180° domain wall on (010) in polar orthorhombic (Pca21) HfO2, with the tetragonal pattern kept and the polar layers in register / PBEsol (remark: not checked against measurements) / γDW: 394.4 mJ/m² / barrier for the whole wall to move one step with oxygen crossing the cation plane: 543.8 mJ/m² / polarization jump across the wall, with O passing through the cation plane: 135.6 μC cm⁻²
the 180° domain wall on (010) in polar orthorhombic (Pca21) ZrO2, with the tetragonal pattern kept and the polar layers shifted by half a cell, at -3% biaxial strain across the polar axis / HSE06 on r2SCAN+rVV10 geometries (remark: not checked against measurements) / γDW: 296 mJ/m² / wall-migration barrier for the entire wall advancing one step, each O staying in its own cation tetrahedron: 18.4 mJ/m²